Calculated properties

Compound, Symmetry, Functional, Result
hexagonal Zn4MgY, P6/mmm, r2SCAN, elastic constant (C11) 149 GPa; elastic constant (C12) 45.2 GPa; elastic constant (C13) 48.0 GPa; elastic constant (C33) 93.0 GPa; elastic constant (C44) 44.9 GPa
orthorhombic VSb, Pnma, r2SCAN, elastic constant (C11) 143 GPa; elastic constant (C12) 62.8 GPa; elastic constant (C13) 66.5 GPa; elastic constant (C22) 106 GPa; elastic constant (C23) 46.3 GPa; elastic constant (C33) 139 GPa
tetragonal La8O8Te3Se, P4/mmm, r2SCAN, elastic constant (C11) 158 GPa; elastic constant (C12) 38.2 GPa; elastic constant (C13) 39.8 GPa; elastic constant (C33) 109 GPa; elastic constant (C44) 8.1 GPa; elastic constant (C66) 51.8 GPa
triclinic Pt2CuF12, P-1, r2SCAN+rVV10, elastic constant (C44) 20.3 GPa; elastic constant (C55) 21.0 GPa; elastic constant (C66) 22.3 GPa; elastic constant (C14) -4.8 GPa; elastic constant (C15) -3.4 GPa; elastic constant (C16) 1.9 GPa
orthorhombic Sn2Cu2La3, Immm, r2SCAN, elastic constant (C44) 25.3 GPa; elastic constant (C55) 14.2 GPa; elastic constant (C66) 45.7 GPa
monoclinic GaIn3Ba3, C2/m, r2SCAN, elastic constant (C46) 2.3 GPa
Li2CdGe, Fm-3m, r2SCAN, elastic constant (C11) 48.3 GPa; elastic constant (C12) 43.5 GPa; elastic constant (C44) 45.7 GPa
Hf7SiO16, P-1, r2SCAN, elastic constant (C45) 24.5 GPa; elastic constant (C46) 5.2 GPa; elastic constant (C56) 5.6 GPa
triclinic C16H14Cu2I2S2, P-1, r2SCAN+rVV10, elastic constant (C11) 21.4 GPa; elastic constant (C12) 8.3 GPa; elastic constant (C13) 8.3 GPa; elastic constant (C22) 27.3 GPa; elastic constant (C23) 5.6 GPa; elastic constant (C33) 27.0 GPa
C22H14N2, P-1, r2SCAN+rVV10, elastic constant (C11) 25.6 GPa; elastic constant (C12) 7.7 GPa; elastic constant (C13) 22.5 GPa; elastic constant (C22) 11.8 GPa; elastic constant (C23) 2.9 GPa; elastic constant (C33) 41.9 GPa
tetragonal TiHfMnO6, P4_2nm, r2SCAN+U, elastic constant (C11) 297 GPa; elastic constant (C12) 203 GPa; elastic constant (C13) 155 GPa; elastic constant (C33) 477 GPa; elastic constant (C44) 120 GPa; elastic constant (C66) 226 GPa
triclinic C24H28Nd2O26, P-1, r2SCAN+rVV10, elastic constant (C11) 63.1 GPa; elastic constant (C12) 21.7 GPa; elastic constant (C13) 39.4 GPa; elastic constant (C22) 33.3 GPa; elastic constant (C23) 22.5 GPa; elastic constant (C33) 112 GPa